1. TiPb₂O₆ in C222, no. 21: r2SCAN heat of formation -1.4 eV per atom
2. 1T-niobium ditelluride in P3̄m1, no. 164: TPSS (remark: doubtful: it includes the strain energy of another functional's geometry) heat of formation -0.4 eV per atom
3. WNb4C5 in R-3m: PBE heat of formation -0.5 eV per atom
4. Mn3FeF8 in P-4: PBE+U heat of formation -2.8 eV per atom
5. Nb4C3N in Pm-3m: PBEsol heat of formation -0.9 eV per atom
6. BiRuTi₂O₆ in R3, no. 146: PBEsol heat of formation -2.0 eV per atom
7. lanthanum yttrium oxide in P2₁/m, no. 11: PBE (remark: doubtful: it includes the strain energy of another functional's geometry) heat of formation -3.4 eV per atom
8. ordered Ge₀.₇Sn₀.₃ in Imm2, no. 44: PBEsol heat of formation 0.0 eV per atom
9. KLaHf₂O₆ in P4/mmm, no. 123: PBEsol+D3(BJ)-ATM heat of formation -3.4 eV per atom
10. AlB₃N₄ in P6̄m2, no. 187: PBE+D3(BJ) heat of formation -0.6 eV per atom
11. GdMo₂Os₄Fe₆ in Immm, no. 71: PBE+U heat of formation 0.0 eV per atom
12. SiGe5P8 in Pm: revTPSS heat of formation 0.2 eV per atom
13. MgCd₂S₃ in I4̄m2, no. 119: LDA heat of formation -1.0 eV per atom
14. CSiO₄ in Cmmm, no. 65: RPBE (remark: doubtful: it includes the strain energy of another functional's geometry) heat of formation -0.6 eV per atom
15. BaBi₂Pb in P4/mmm, no. 123: WC heat of formation -0.5 eV per atom
16. Ga₂NCl in P6̄m2, no. 187: rev-vdW-DF2 heat of formation -0.4 eV per atom
17. Re₃Sb₂S₃ in P6̄2m, no. 189: PET-OMAD-S (machine-learned potential) heat of formation 0.2 eV per atom
18. Pb₃ZrTi₂O₉ in Cmmm, no. 65: LDA (remark: doubtful: it includes the strain energy of another functional's geometry) heat of formation -2.7 eV per atom
19. ScNb2VB4 in P1, P1 order with 59% unlike pairs: SevenNet-0 (machine-learned potential) heat of formation -0.7 eV per atom
20. IrTe2 in P-3m1: rev-vdW-DF2 heat of formation -0.2 eV per atom
21. CoNi2Pd in P2/m: PBEsol heat of formation 0.1 eV per atom
22. MgSiN2 in P3m1: PBEsol+D3(BJ) heat of formation -1.2 eV per atom
23. TaMo₂W₄Al in P4/mmm, no. 123: MACE-MPA-0 (machine-learned potential) heat of formation 0.0 eV per atom
24. CaZnSSe in P3m1, no. 156: PET-MAD-S 1.6+D3(BJ) (machine-learned potential) heat of formation -1.4 eV per atom
25. TiGeSi₄N₈ in I4̄, no. 82: PET-OMat-S (machine-learned potential) heat of formation -0.9 eV per atom
26. Cs3CoF5 in P4/mbm: PBE+U heat of formation -2.7 eV per atom
27. Ir₃Pd in Pm3̄m, no. 221: PET-OMat-S (machine-learned potential) heat of formation 0.2 eV per atom
28. manganese gallium nitride in Pm3̄m, no. 221, spins ferromagnetic: PBEsol heat of formation -0.4 eV per atom
29. Hg₃SeTe₂ in C222, no. 21: r2SCAN heat of formation -0.1 eV per atom
30. copper indium telluride in R3̄m, no. 166: PBE heat of formation -0.2 eV per atom [measured: CuInTe2 (I-42d): formation enthalpy = -107.1 kJ/mol]
31. TaV₄Si₃ in I4/mcm, no. 140: r2SCAN heat of formation -0.5 eV per atom
32. ordered InP₀.₅As₀.₅ in P4̄m2, no. 115: PBE heat of formation -0.2 eV per atom